Simulation summary

crystal, case, functional, remark, result
one chlorine atom introduced into the amorphous TaC structure, "averaged over supercells, no ZPE correction", RPBE on rescaled r2SCAN geometries, "not checked against measurements; the glass itself settled at a site, which makes this unsure; a cell of the glass isn't fully settled; a most stable site has a host atom moved to another place, and a lower one may have been missed; a site's energy may be too low, if the glass itself settled; a learned potential made the glass", lowest site solution energy per atom referenced to gaseous Cl2 -0.11 eV
one bromine atom introduced into the amorphous MoN structure, "in one cell, at the most stable site, with nearby atoms Mo 2.51, Mo 2.52, Mo 2.60, N 2.64, Mo 2.67, N 2.72 Å away, without zero-point energy", RPBE on rescaled r2SCAN geometries, "not checked against measurements; a most stable site has a host atom moved to another place, and a lower one may have been missed; a learned potential made the glass", lowest site solution energy per atom referenced to gaseous Br2 1.33 eV
one hydrogen atom introduced into the amorphous Ti47N33O20 structure, "most favorable site in a single supercell, 2.00, 2.00, 2.02 and 2.40 Å from nearby Ti atoms, zero-point energy not included", PBEsol on rescaled r2SCAN geometries, not checked against measurements; a learned potential made the glass, lowest site solution energy per atom referenced to gaseous H2 -0.75 eV
one boron atom introduced into the amorphous Ti60Ni40 structure, "in one cell, at the most stable site, with nearby atoms Ni 2.12, Ni 2.17, Ti 2.32, Ti 2.39, Ti 2.44, Ti 2.45, Ti 2.53, Ti 2.56, Ti 2.59 Å away, without zero-point energy", PBEsol on rescaled r2SCAN geometries, "not checked against measurements; a most stable site has a host atom moved to another place, and a lower one may have been missed; a learned potential made the glass", "solution energy at the most stable site per atom, relative to α-rhombohedral B -1.80 eV"
one hydrogen atom introduced into the amorphous W4N structure, "one cell, deepest site, neighbors: W (1.87 Å), W (1.87 Å), W (1.94 Å), ZPE excluded", r²SCAN, not checked against measurements; a learned potential made the glass, lowest site solution energy per atom referenced to gaseous H2 -0.25 eV
one carbon atom introduced into the amorphous Al60Ti40 structure, "in one cell, at the most stable site, with nearby atoms Ti 2.03, Ti 2.04, Al 2.07, Ti 2.12, Ti 2.18, Ti 2.18 Å away, without zero-point energy", PBEsol on rescaled r2SCAN geometries, not checked against measurements; a learned potential made the glass, "solution energy per atom at the lowest-energy site, referenced to diamond -1.11 eV"
one chlorine atom introduced into the amorphous Ru70Ta30 structure, "in one cell, at the most stable site, with nearby atoms Ru 2.32, Ru 2.35, Ru 2.46, Ta 2.50, Ta 2.59, Ta 2.62 Å away, without zero-point energy", RPBE on rescaled r2SCAN geometries, not checked against measurements; a learned potential made the glass, lowest site solution energy per atom referenced to gaseous Cl2 1.27 eV
one nitrogen atom introduced into the amorphous Ru72B28 structure, "one model cell, minimum-energy site, neighbouring Ru atoms at 1.95, 1.97, 1.98, 1.98 and 2.49 Å, no ZPE", r²SCAN, not checked against measurements; a learned potential made the glass, lowest site solution energy per atom referenced to gaseous N2 0.36 eV
an extra O atom in amorphous W2C, "in one cell, at the most stable site, with nearby atoms W 2.08, W 2.14, W 2.14, W 2.15 Å away, without zero-point energy", PBEsol on rescaled r2SCAN geometries, not checked against measurements; a learned potential made the glass, incorporation energy per atom at the most stable site (triplet O2 gas reference) -2.47 eV
one carbon atom introduced into the amorphous Ta50N32O18 structure, "averaged over supercells, no ZPE correction", RPBE on rescaled r2SCAN geometries, "not checked against measurements; a most stable site has a host atom moved to another place, and a lower one may have been missed; a cell of the glass isn't fully settled; a learned potential made the glass", "solution energy per atom at the lowest-energy site, referenced to diamond -0.95 eV"
one carbon atom introduced into the amorphous TiN structure, "one periodic cell, energetically preferred site, d(Ti) = 2.10, 2.12, 2.13, 2.15, 2.20, 2.28 Å, ZPE-uncorrected", r²SCAN, "not checked against measurements; a site's energy may be too low, if the glass itself settled; a most stable site has a host atom moved to another place, and a lower one may have been missed; a learned potential made the glass", "solution energy per atom at the lowest-energy site, referenced to diamond -0.77 eV"
one carbon atom introduced into the amorphous Ru72B28 structure, "one periodic cell, energetically preferred site, d(Ru) = 1.96, 2.02, 2.03, 2.06, 2.26, 2.37 Å, ZPE-uncorrected", RPBE on rescaled r2SCAN geometries, "not checked against measurements; a site's energy may be too low, if the glass itself settled; a most stable site has a host atom moved to another place, and a lower one may have been missed; a learned potential made the glass", "solution energy per atom at the lowest-energy site, referenced to diamond 0.15 eV"
one chlorine atom introduced into the amorphous W4N structure, "in one cell, at the most stable site, with nearby atoms W 2.41, W 2.44, W 2.46, W 2.54, N 2.76, W 2.91, W 2.94 Å away, without zero-point energy", PBEsol on rescaled r2SCAN geometries, "not checked against measurements; a most stable site has a host atom moved to another place, and a lower one may have been missed; a learned potential made the glass", lowest site solution energy per atom referenced to gaseous Cl2 0.71 eV